Calculated properties

| Compound | Space group | Theory | Remark | Hole mass (harmonic mean over directions) [m_e] |
|---|---|---|---|---|
| Mg2SnPbPAs3 | P1 | MGGAC | - | 0.291 |
| YLaRbKTe2S2 | P2/m, no. 10 | DFT-LDA | - | 0.364 |
| PbGa2MgN4 | I-42m, no. 121 | r2SCAN+rVV10 | - | 0.293 |
| InNaCs2I4 | P2/m, no. 10 | DFT-LDA | doubtful | 0.938 |